First-principles data

When KAgSb2S4 (100) in C2 (thickness t = 13.6 Å) is calculated with PBE+D3 (remark: doubtful: it includes the strain energy of another functional's geometry), the surface energy is 0.24 J/m².
When Fe2PtPd (110) in Pmmm (thickness t = 4.3 Å) is calculated with MACE-MPA-0 (machine-learned potential), the surface energy is 1.62 J/m².
When the (010) surface of GaAlP2 in Pmc21 (13.4 Å film) is calculated with PBE, the surface energy is 0.62 J/m².
When the (100) surface of MnCoGe2 in C2/m (5.5 Å film) is calculated with vdW-DF-cx (remark: doubtful: it includes the strain energy of another functional's geometry), the surface energy is 1.99 J/m².
When TiSiC2 (10-10) in P63mc (thickness t = 11.1 Å) is calculated with PBE, the surface energy is 1.73 J/m².
When the (10-10) surface of NiPd in P-3m1 (9.3 Å film) is calculated with SevenNet-0 (machine-learned potential), the surface energy is 1.14 J/m².
When Pb2SSe (110) in P4mm (thickness t = 18.4 Å) is calculated with PET-OMAD-S (machine-learned potential), the surface energy is 0.21 J/m².
When the (10-10) surface of FePd in P63/mmc (9.3 Å film) is calculated with MEAM (force field), the surface energy is 1.83 J/m².
When orthorhombic chromium monoarsenide (100) (thickness t = 5.6 Å) is calculated with r2SCAN (remark: doubtful: it includes the strain energy of another functional's geometry), the surface energy is 1.43 J/m².
We ran PBE on GeSiN2O (001) in P21 (thickness t = 9.6 Å) (remark: doubtful: it includes the strain energy of another functional's geometry) and found that its surface energy is 1.50 J/m².
When wurtzite zinc(II) sulfide (10-10) in P63mc (thickness t = 6.7 Å) is calculated with Stillinger-Weber (force field), the surface energy is 1.03 J/m².
When ZnTeO4 (100) in Pnma (thickness t = 9.7 Å) is calculated with revPBE (remark: doubtful: it includes the strain energy of another functional's geometry), the surface energy is 1.08 J/m².
When CdTaVO6 (010) in Cm (thickness t = 5.5 Å) is calculated with CHGNet 0.3.0 (machine-learned potential), the surface energy is 0.51 J/m².
When SnGe (10-10) in P63/mmc (thickness t = 10.7 Å) is calculated with r2SCAN (remark: doubtful: it includes the strain energy of another functional's geometry), the surface energy is 0.50 J/m².
We ran WC on zinc-blende indium mononitride (110) (thickness t = 10.6 Å) (remark: doubtful: it includes the strain energy of another functional's geometry) and found that its surface energy is 1.44 J/m².
We ran PET-OMAD-S (machine-learned potential) on ScTlS2 (11-20) in P63/mmc (thickness t = 3.8 Å) and found that its surface energy is 0.44 J/m².